Relaxed structures from a DFT study of Ga on Si's site next to Te on Si's site in Si (Fd-3m)

They can include metastable forms and reference structures, such as a clean host or a free molecule. Learned potentials proposed many of the starting structures, and made any amorphous part.

A periodic cell (GaSi254Te, net moment 1 μB), relaxed in r2SCAN:
256
Lattice="-10.8885 10.8885 10.8885 10.8885 -10.8885 10.8885 10.8885 10.8885 -10.8885" pbc="T T T"
Si 9.525 9.526 -9.525
Si 10.894 8.169 -8.169
Si 8.165 10.889 -8.165
Si 9.53 6.809 -6.808
Si 14.985 6.786 -6.786
Si 6.805 9.528 -6.805
Si 12.229 9.542 -6.786
Si 9.522 12.251 -6.802
Si 10.89 5.447 -5.446
Si 16.333 5.426 -5.426
Si 8.167 8.167 -5.445
Si 5.444 10.887 -5.444
Si 10.869 10.89 -5.426
Si 8.162 13.61 -5.443
Si 9.527 4.084 -4.084
Si 14.972 4.072 -4.071
Si 6.805 6.809 -4.084
Si 12.252 6.809 -4.087
Si 4.083 9.528 -4.082
Si 9.515 9.529 -4.071
Si 6.803 12.249 -4.081
Si 5.456 2.766 -2.765
Si 10.891 2.725 -2.725
Si 16.332 2.715 -2.715
Si 8.168 5.448 -2.725
Si 13.61 5.445 -2.724
Si 2.72 5.45 -2.722
Si 5.444 8.168 -2.722
Si 10.888 8.167 -2.724
Si 2.725 10.888 -2.717
Si 8.158 10.889 -2.715
Si 5.442 13.609 -2.722
Si 3.915 1.525 -1.525
Si 9.536 1.36 -1.36
Si 14.972 1.357 -1.357
Si 20.412 1.36 -1.36
Si 6.803 4.093 -1.36
Si 12.252 4.085 -1.361
Si 17.692 4.082 -1.359
Si 4.08 6.81 -1.362
Si 9.528 6.809 -1.361
Si 1.364 9.529 -1.356
Si 6.8 9.529 -1.357
Si 4.083 12.25 -1.358
Si 9.525 12.249 -1.359
Si 6.803 14.968 -1.36
Si 4.066 17.666 -1.371
Si 2.673 19.007 -0.053
Te 5.473 0.03 -0.029
Si 10.896 -0.002 0.002
Si 16.333 -0.001 0.002
Si 21.771 -0.001 0.001
Si 13.611 2.722 -0.001
Si 19.052 2.723 0.001
Si 2.676 2.758 0.026
Si 8.209 2.766 -0.013
Si 5.441 5.453 0.002
Si 10.902 5.459 -0.002
Si 2.722 8.168 0.004
Si 8.165 8.168 -0.001
Si -0.001 10.889 0.001
Si 5.442 10.89 0.002
Si 2.72 13.611 0
Si 8.166 13.609 0.001
Si 5.443 16.328 0.001
Si 1.341 17.675 1.347
Si 9.539 -1.364 1.365
Si 14.972 -1.36 1.361
Si 1.332 1.372 1.377
Si 12.253 1.362 1.363
Si 17.693 1.359 1.36
Si 4.079 4.096 1.365
Si 9.55 4.107 1.371
Si 14.971 4.082 1.361
Si 1.358 6.809 1.362
Si 6.805 6.81 1.363
Si 12.256 6.813 1.362
Si -1.363 9.528 1.361
Si 4.083 9.529 1.361
Si 9.525 9.528 1.361
Si 6.802 12.25 1.36
Si 1.36 12.251 1.361
Si 4.08 14.97 1.363
Ga 3.907 -1.536 1.537
Si 6.968 1.525 1.528
Si 10.894 -2.728 2.729
Si 16.334 -2.718 2.719
Si 13.611 -0.003 2.722
Si -0.02 2.74 2.725
Si 10.894 2.722 2.724
Si 16.331 2.717 2.718
Si 13.61 5.443 2.721
Si 2.715 5.451 2.729
Si 8.165 5.45 2.724
Si -0.002 8.168 2.722
Si 5.44 8.168 2.722
Si 10.886 8.167 2.721
Si 2.725 10.891 2.719
Si 8.16 10.888 2.718
Si 0 13.613 2.722
Si 5.444 13.611 2.723
Si -2.721 16.333 2.722
Si 2.724 16.34 2.72
Si 5.496 -2.77 2.77
Si 8.201 -0.026 2.768
Si 2.673 0.053 2.77
Si 5.417 2.757 2.768
Si 9.528 -4.086 4.087
Si 14.97 -4.075 4.076
Si 6.815 -1.377 4.112
Si 12.252 -1.362 4.086
Si 4.066 1.372 4.112
Si 9.546 1.366 4.102
Si 14.972 1.356 4.08
Si 1.357 4.085 4.087
Si 6.809 4.103 4.102
Si 12.252 4.083 4.084
Si 17.692 4.076 4.076
Si -1.363 6.805 4.081
Si 4.082 6.809 4.086
Si 9.526 6.808 4.084
Si 14.97 6.803 4.08
Si 1.368 9.527 4.076
Si 6.799 9.529 4.08
Si 12.246 9.527 4.08
Si 9.519 12.249 4.076
Si -1.36 12.25 4.08
Si 4.082 12.251 4.084
Si 1.363 14.976 4.08
Si 6.806 14.968 4.087
Si 10.89 -5.447 5.447
Si 16.334 -5.43 5.43
Si 2.724 -2.719 5.438
Si 13.611 -2.721 5.446
Si 5.443 0 5.45
Si 8.165 2.722 5.449
Si 13.611 2.714 5.439
Si -0.004 5.447 5.447
Si 10.885 5.442 5.442
Si 16.328 5.431 5.431
Si -2.723 8.165 5.439
Si 2.722 8.168 5.446
Si 8.157 8.168 5.439
Si 13.603 8.16 5.438
Si 0.013 10.891 5.43
Si 5.442 10.889 5.445
Si 10.874 10.885 5.431
Si -2.72 13.614 5.441
Si 2.722 13.613 5.444
Si 8.165 13.607 5.446
Si 8.183 -2.724 5.464
Si 10.901 -0.004 5.458
Si 2.719 2.74 5.464
Si 5.439 5.458 5.458
Si 9.524 -6.806 6.806
Si 14.961 -6.781 6.782
Si 6.806 -4.086 6.81
Si 12.248 -4.08 6.806
Si 4.08 -1.363 6.807
Si 9.537 -1.361 6.819
Si 1.357 1.363 6.81
Si 6.803 1.36 6.809
Si 12.256 1.36 6.813
Si -1.363 4.081 6.806
Si 4.082 4.094 6.819
Si 9.526 4.083 6.808
Si 14.97 4.07 6.795
Si -4.079 6.787 6.786
Si 1.363 6.805 6.806
Si 6.803 6.813 6.813
Si 12.245 6.802 6.804
Si -1.338 9.518 6.782
Si 4.082 9.528 6.807
Si 9.513 9.527 6.795
Si -4.085 12.249 6.796
Si 6.803 12.248 6.807
Si 1.363 12.25 6.804
Si 13.607 5.425 8.149
Si -5.471 8.121 8.132
Si 10.869 8.164 8.149
Si -2.68 10.902 8.123
Si 10.883 -8.167 8.167
Si 8.165 -5.445 8.17
Si 5.444 -2.723 8.167
Si 10.893 -2.721 8.175
Si 2.72 0.001 8.167
Si 8.166 -0.001 8.169
Si -0.002 2.722 8.17
Si 5.442 2.723 8.169
Si 10.886 2.719 8.167
Si -2.724 5.44 8.167
Si 8.162 5.443 8.167
Si 2.722 5.45 8.175
Si 0.005 8.165 8.167
Si 5.442 8.171 8.172
Si 2.723 10.89 8.167
Si 8.163 10.888 8.166
Si -3.92 9.361 9.364
Si 12.23 -6.786 9.523
Si 4.082 -4.083 9.527
Si 9.519 -4.076 9.529
Si 1.36 -1.361 9.527
Si 6.802 -1.36 9.528
Si 4.083 1.359 9.528
Si 9.525 1.359 9.529
Si 1.367 4.076 9.529
Si 6.803 4.082 9.529
Si 12.245 4.079 9.526
Si -1.343 6.787 9.523
Si 4.083 6.809 9.533
Si 9.522 6.802 9.526
Si 1.365 9.526 9.527
Si 6.804 9.529 9.53
Si 12.22 9.512 9.517
Si 5.442 -5.444 10.888
Si 10.874 -5.431 10.893
Si 2.725 -2.719 10.887
Si 8.16 -2.718 10.89
Si -0.001 -0.001 10.888
Si 5.442 -0.001 10.888
Si 2.725 2.717 10.89
Si 8.158 2.715 10.888
Si 0.012 5.431 10.893
Si 5.444 5.444 10.89
Si 10.869 5.426 10.888
Si -2.688 8.121 10.915
Si 2.723 8.167 10.892
Si 8.165 8.166 10.888
Si 6.799 -4.079 12.249
Si 4.083 -1.36 12.248
Si 1.364 1.356 12.249
Si 6.8 1.357 12.249
Si 4.083 4.082 12.25
Si 9.515 4.072 12.249
Si 6.805 6.805 12.25
Si 9.513 -6.794 12.25
Si -1.351 4.07 12.25
Si -4.074 6.777 12.266
Si 1.364 6.803 12.251
Si 8.157 -5.438 13.61
Si 5.44 -2.721 13.609
Si 2.722 -0.003 13.609
Si 8.165 0.001 13.609
Si 0.005 2.714 13.61
Si 5.444 2.722 13.609
Si -2.706 5.425 13.613
Si 2.723 5.443 13.61
Si 6.805 -1.363 14.967
Si 4.08 1.362 14.967
Si 1.36 4.083 14.969
Si 6.805 4.085 14.969
Si 5.441 -0.002 16.324
Si 2.72 2.722 16.327
Si 4.079 -1.364 17.681
Si 1.342 1.366 17.675
Si 2.676 -0.026 19.02
